[PET-OMat-S (machine-learned potential)] SnHg3S2Te2 [P4/mmm] (remark: without LO-TO splitting): highest optical phonon frequency at Γ = 150 cm-1
[PET-MAD-S 1.6 (machine-learned potential)] ordered Sc0.5In0.5N [R-3m], +3% axial strain in the [0001] direction: mean atomic volume = 12 Å^3/atom
[SevenNet-l3i5 (machine-learned potential)] Al4Ni2PtCo [I4/mmm], -1.5% biaxial strain in (001), no Poisson relaxation: strain energy Es = 6.030 meV atom⁻¹, average in-plane stress (tensile positive) = -5.195 GPa
[LDA] Zn6HgPbS8 [P3m1] (remark: doubtful: it includes the strain energy of another functional's geometry): heat of formation = -0.7 eV per atom